Simulation summary

RPBE//r2SCAN+rVV10 predicts that the ligand transfer F* + GeCl4 → Cl* + GeFCl3, which hands Cl to a top Al atom (originally bonded to 2 O and 2 F) on amorphous Al2O3 with 7.2×10¹⁴ F atoms/cm² (lateral cell area of 1.11 nm²) (remark: r2SCAN+rVV10 missed its lab check on barriers; a lower path may exist; one patch of a glass that a learned potential made; the surface is metastable, as it has a lower form) has an E_a from the adsorbed state of 0.83 eV, a transition state energy with respect to the separated reactants of 1.04 eV, a reverse barrier from the adsorbed products of 0.37 eV and a max_(i<j) (E_j − E_i) along the reaction path, including desorption of 1.04 eV.
RPBE//r2SCAN+rVV10 gives the etch step (*N)3SiF + FNO(g) → (*N)2SiF2 + *N(NO) (FNO breaking the Si-N back bond) on amorphous Si3N4 with F and NH surface densities of 4.3 and 4.3 nm⁻², respectively (Si site with initial bond lengths Si-F 1.58 Å and Si-N 1.73, 1.77, 1.80 Å, breaking the 1.77 Å bond, 1.16 nm² cell) (remark: not checked against measurements; its edge-sharing tetrahedra may be unusually reactive; one patch of a glass that a learned potential made; one site of one small amorphous model; the surface is metastable, as it has a lower form) a ΔE_rxn from isolated reactants to product of -0.14 eV.
rev-vdW-DF2 gives a SiH2 adsorbate on Si-terminated Mo3Si(110) bearing 4.4 Cl atoms nm⁻² (simulation cell of 1.35 nm² in the surface plane) a Bader charge on the adsorbate (net) of -0.16 e, an adsorption-induced work function change of -0.16 eV and an upper end of the adsorbate's harmonic vibrational spectrum of 2139 cm⁻¹.
HSE06 on r2SCAN geometries (VASP) gives titanium on a boron site at a coherent twin boundary (CTB) on (111) in BAs (boron arsenide) [#216] (rotational twin, q = +1, referenced to the corresponding bulk site on the polar fault's low-energy side) (remark: not checked against measurements; uncertain by about 0.005 eV from the potential step across the fault) a relative energy of the site in a hexagonally stacked layer 1.1 Å from the fault centre towards the anion-terminated face of 0.146 eV and a site energy at 1.7 Å from the fault center toward the cation face (cubic stacking) of -0.273 eV.
r2SCAN+rVV10 predicts that the reaction O-Zr(NEtMe)3* → O-Zr(NEtMe)(NMeCHMe)* + HNEtMe (hydrogen transfer between ligands; following O-H* + Zr(NEtMe)4 → O-Zr(NEtMe)3* + HNEtMe; the grafted Zr is bonded to one O and one OH of the surface) on (101)-oriented alpha-cristobalite SiO2 with a silanol number of 4.9 OH/nm2 (all single silanols) (periodic cell with a 1.63 nm² cross section) (remark: not checked against measurements) has an E_a of 1.31 eV.
detailed balance with unit sticking on optB88-vdW//rev-vdW-DF2 gives AlHCl2 adsorbed on Al-terminated D023-ZrAl3(110) (remark: the same calculation in rev-vdW-DF2 missed its lab check on binding energies) a base-10 logarithm of the desorption rate constant in s⁻¹ at 200 °C of -4.7, a base-10 logarithm of the desorption rate constant in s⁻¹ at 300 °C of -1.0 and a base-10 logarithm of the desorption rate constant in s⁻¹ at 400 °C of 1.6.
TASK on r2SCAN geometries predicts that P6_3mc ZnO with a substitutional Ta_Zn concentration of 5.9×10²⁰ cm⁻³ (1.39% of Zn sites) (without spin-orbit coupling, r2SCAN cell size and shape kept as before doping, periodically spaced neutral dopants, local point group 3m) (remark: not checked against measurements; another form is close in energy, and other methods may prefer it; one dopant per cell can't show mixed charge states) has a free-electron count per dopant of 1.
harmonic transition-state theory on RPBE//rev-vdW-DF2 gives the reaction MoH2Cp2* → MoHCp2* + H* on Mo/Si-terminated tetragonal MoSi2(110) a log10 of the forward rate constant in s⁻¹ at 200 °C of 9.7, a log10 of the forward rate constant in s⁻¹ at 300 °C of 10.3, a log10 of the forward rate constant in s⁻¹ at 400 °C of 10.8, a log10 of the reverse reaction rate per site in s⁻¹ at unit coverages and 300 °C of 12.4 and a log10 of the reaction probability per incident gas molecule at 300 °C of -0.3.
DFT (r2SCAN) predicts that F-doped amorphous In-Ga-O (one F_O, In:Ga = 1:2) (where the host O had one 1.83 Å bond to Ga and two bonds to In of 2.06 and 2.15 Å) (remark: a learned potential made the glass; not checked against measurements; one site in one model; one of its charges may have a lower form; it settled at another place or with other bonds; includes a lasting rearrangement of the glass) has a trap depth E_c − E_t (+/-) of -0.53 eV.
r2SCAN+rVV10 predicts that a free-standing (010) film of 6 cation layers cut from polar orthorhombic (Pca21) ZrO2 (polar axis c, 2×1 cell, bare, doped with 1 Ge for Zr per 54 Å² cell, dopants in the middle layers) (remark: not checked against measurements; the k-mesh can miss a band edge) has a depth of the valence band maximum below the higher of the two surface vacuum levels of 8.04 eV, an ionization energy of the surface with the lower vacuum level of 7.85 eV, a depth of the conduction band minimum below the higher of the two surface vacuum levels of 4.33 eV, an EA (lower-vacuum-level face) of 4.14 eV and a calculated band gap (counting any surface states) of 3.71 eV.
r2SCAN+rVV10 on r2SCAN geometries predicts that an extra Ge atom in amorphous AlN (Fermi level at mid-gap) (remark: not checked against measurements; a learned potential made the glass; no lower charge was tried) has a lowest-energy charge state of 0.00 e.
optB88-vdW//rev-vdW-DF2 gives (CH3)2NNH2* on NH-precovered Ir(111), 7.8 NH nm⁻² (simulation cell of 1.03 nm² in the surface plane) (remark: the same calculation in rev-vdW-DF2 missed its lab check on clean surfaces; the layer has a lower arrangement that the search missed) an adsorption energy (negative values indicate binding) of -0.86 eV.
r2SCAN+rVV10 predicts that MoO2Cl2 adsorbed on InP(100)-(2×2), ending in P dimers with one H each (coverage 0.72 per nm², intact) has a Bader charge on the adsorbate (net, positive for electron loss) of -0.41 e and a ΔE_vac on adsorption of 0.83 eV.
rev-vdW-DF2 predicts that the sublimation 2 Dy(C5H5)2Cl(s) → Dy2C20Cl2H20(g) (chain structure, space group P212121, 4 formula units per primitive cell) (remark: this method missed its lab check on differences between like compounds) has a zero-point energy change on sublimation of -3.9 kJ/mol.
DD-PBE0 on HSE06 geometries predicts that Nb_Hf-Va_O in monoclinic hafnium dioxide [#14] (charge -1, spin 1, on the O site with 4 Hf at a mean 2.20 Å, about C1 symmetry, nucleus: Hf with 7 O at 2.04 to 2.28 Å, 3.32 Å from the atom with the most spin) (remark: hardly checked against measurements for such a metal; the isotropic part lacks core polarization) has an isotropic component of the ¹⁷⁷Hf hyperfine tensor of 5.20 MHz and a ¹⁷⁷Hf anisotropic hyperfine parameter b (A∥ = a + 2b) of -0.19 MHz.
LAK on r2SCAN geometries predicts that an O atom (bonded to 3 In; to 4 In without the defect; 3.59 Å from the defect) at an O vacancy with one H 2.5 Å away (charge -1; as H on metal; the missing O was bonded to 3 In and 1 Ga; the metals nearest to the vacant site are Ga at 1.6 Å, In at 2.1 Å, In at 2.2 Å, In at 2.4 Å and In at 3.6 Å) in amorphous indium gallium zinc oxide with an atomic ratio of In:Ga:Zn = 10:1:1 (remark: such values missed their lab check; a learned potential made the glass; the structure isn't a minimum in HSE06; metals trap two of the electrons, and in HSE06 such forms are almost never as stable as charge +1; the sign means little, as η is near 1) has a ¹⁷O QCC (C_Q) of 0.96 MHz.
LAK on r2SCAN geometries gives an In atom (bonded to 5 O; 2.97 Å from the defect) at interstitial H (charge -1; as a hydroxyl; nearest metals In at 2.4 Å, In at 2.5 Å, In at 2.7 Å, In at 2.9 Å and In at 2.9 Å) in In2O3 in the amorphous state (remark: such values missed their lab check, which had only other elements; a learned potential made the glass; it may ionize in a larger cell; metals trap two of the electrons, and in HSE06 such forms are almost never as stable as charge +1; includes a lasting rearrangement of the glass) a quadrupole coupling constant C_Q of ¹¹⁵In of 214 MHz.
DFT (r2SCAN) predicts that ZnTe:As (F-43m, [As] = 1.1×10²¹ cm⁻³, 6.25% of the Te sublattice) (r2SCAN+rVV10-optimized lattice of the undoped material, ordered uncharged dopants) (remark: not checked against measurements) has a (E_VBM − E_F)_SOC − (E_VBM − E_F)_noSOC for the rigid-band pristine host with the same number of holes of 0.173 eV.
optB88-vdW//rev-vdW-DF2 predicts that Ta(CH3)(NH3)Cl2* → Ta(CH3)(NH2)Cl2* + H* on the N-terminated ε-TaN(10-11) surface (remark: this method puts whole depositions too far uphill) has a ΔE of reaction with adsorbates at infinite separation of -1.26 eV.
G0W0@r2SCAN + r2SCAN relaxation energies predicts that Pd_Al in GaAl3P4 [#215] (chemically ordered alloy) (remark: less sure for a partly filled d or f shell; a charge may not be stable; a doubtful quasiparticle; not converged with the cell's size; not checked against measurements) has a trap level E_t − E_v (2+/+) of 0.25 eV.
rev-vdW-DF2 predicts that Al/Ru-terminated RuAl(110) with adsorbed CH3CH(CH3)CH3 has a d(C–C) in the adsorbate of 1.52 angstrom and a C–H bond length in the adsorbate of 1.15 angstrom.
DFT (r2SCAN) gives substitutional W (for Ni) at the NiAl(110)‖Ta(110) coincidence interface with bcc Ta (A = 0.70 nm² per solute, coincidence lattice of 2:3 surface meshes, azimuthal rotation 0°, Ta strained by 0.1% and 0.1%) (remark: not checked against measurements; an idealized interface, with no sites tried inside the Ta; the conductor would break within itself first) a substitutional-solute segregation energy to the NiAl fracture surface from bulk NiAl (negative for favorable segregation) of -0.10 eV.
DFT (r2SCAN) predicts that an O atom (bonded to 3 Ga; 3.18 Å from the defect) at an O vacancy (charge +2; the missing O was bonded to 3 Ga; nearest metals Ga at 2.1 Å, Ga at 2.4 Å, Ga at 3.0 Å, Ga at 3.1 Å and Ga at 3.6 Å) in amorphous indium-gallium oxide (1:5 In:Ga) (remark: not checked against measurements; a learned potential made the glass; includes a lasting rearrangement of the glass; without the cell's charged background, about 0.2 eV higher per unit of positive charge; with the core hole its sign may differ) has an initial-state O 1s core-level shift (CLS) from the mean O binding energy in the defect-free film of -0.55 eV and an O 1s binding energy shift without final-state effects, relative to the same atom in the absence of the defect of -0.48 eV.
PBEsol on HSE06 geometries gives As_Ga-Va_Ga in GaAs (gallium(III) arsenide) (charge -2, spin 1/2, about Cs symmetry, nucleus: As with 4 As at 2.50 to 2.58 Å, part of the defect, 2.58 Å from the atom with the most spin) (remark: the isotropic part lacks core polarization; in a test radical the isotropic part was over 25% off the all-electron value) a Fermi contact hyperfine constant of ⁷⁵As of 1983 MHz and a ⁷⁵As dipolar hyperfine coupling A_dip (A∥ = A_iso + 2A_dip) of 11.8 MHz.